crystal & symmetry & case & method & cell length a [Å] & mass per unit volume [g cm⁻³] & average nearest-neighbor distance [Å] & ⟨dNN⟩ (Si site, 8-fold coordination) [Å] \\
\hline
Cu6SiO8 & No. 225 & under an applied pressure of 6 GPa & DFT-r2SCAN & 8.841 & 5.165 & 1.888 & 2.034 \\